Computed values

GGA-PBEsol predicts that Fe3AlInSi3 [P-1] has an average volume per atom of 12.7 A^3/atom.
GW (G0W0 from PBEsol) gives C$_{14}$H$_{6}$Br$_{2}$O$_{2}$ [P$\bar{1}$] (at 8 gigapascals) a calculated band gap of 2.07 eV.
AM05 gives MgMoSe$_{4}$ [P2/c] a density of states within about 0.4 eV of the Fermi energy of 0.436 states/eV per atom.
PET-MAD-S 1.6 (machine-learned potential) predicts that CsTaBr$_{6}$ [R$\bar{3}$] (remark: without LO-TO splitting) has a highest Γ-point phonon frequency of 224 cm-1.
r²SCAN gives L12 FePt$_{3}$ [Pm$\bar{3}$m] (at 10 gigapascals) (remark: not the ground state) a density of states within about 0.2 eV of the Fermi energy of 0.750 states/eV per atom, a ⟨v$_{F}$⟩ of 4.290 10⁵ m/s, a spin polarization P close to the Fermi level of -26.85 % and a largest single-site spin moment (m$_{max}$) of 3.466 Bohr magnetons. In the lab, FePt3 (Pm-3m) at ambient pressure shows an ordered moment of 3.3 μB (for Fe).
BEEF-vdW predicts that Sc$_{3}$Co$_{2}$Ga [P4/mmm] (FM spin arrangement) has an average volume per atom of 16.7 A^3/atom.
r²SCAN gives Pb$_{3}$Cd$_{2}$Se$_{5}$ [R$\bar{3}$m] a directionally averaged hole effective mass (harmonic mean) of 0.292 m_e.
HSE predicts that RaSrSTe [Cm] has a calculated density of 5.330 g/cm³, an average distance from each atom to its closest neighbor of 3.228 Å, an a of 16.27 Å, a unit-cell edge length b of 9.380 Å, a lattice constant c of 9.447 Å and a β (conventional cell) of 125.1 degrees.